Computed values

According to DFT-PBEsol, dolomite-type BaB2TiO6 (remark: without LO-TO splitting) has a highest phonon wavenumber at q = 0 (without LO–TO splitting) of 1217 cm^-1.
According to GFN1-xTB (tight binding), MoWS4 (#187) (remark: doubtful: it relaxed to a cell whose proportions differ from the given one's by over 8%; without LO-TO splitting) has a highest phonon wavenumber at q = 0 (without LO–TO splitting) of 445 cm^-1.
According to DFT-r2SCAN, In2GaAl3N6 (P3m1) (at 10 GPa) (remark: without LO-TO splitting) has a highest phonon wavenumber at q = 0 (without LO–TO splitting) of 877 cm^-1.
At the PET-OMat-S (machine-learned potential) level, delta-WN (#187) (in the WC lattice) (remark: without LO-TO splitting) shows a highest phonon wavenumber at q = 0 (without LO–TO splitting) of 371 cm^-1.
At the rSCAN level, a two-dimensional (2D) nanosheet of PtS2 (strained +4.8% along both in-plane axes) (remark: without LO-TO splitting) shows a highest phonon wavenumber at q = 0 (without LO–TO splitting) of 319 cm^-1.
According to SevenNet-0 (machine-learned potential), TiCuAl2 (P4/mmm) (remark: without LO-TO splitting) has a highest phonon wavenumber at q = 0 (without LO–TO splitting) of 323 cm^-1.
According to DFT-PBE, cubic perovskite KMgF3 (Pm-3m) (remark: without LO-TO splitting) has a highest phonon wavenumber at q = 0 (without LO–TO splitting) of 429 cm^-1. When it is measured, the highest zone-centre phonon is 498 cm⁻¹ (cubic perovskite, highest of three infrared-active f1u modes, infrared absorption).
At the PBE+D3 level, AgNaClBr (#160) (+3% (0001) biaxial strain, out-of-plane dimension fixed) (remark: without LO-TO splitting) shows a highest phonon wavenumber at q = 0 (without LO–TO splitting) of 156 cm^-1.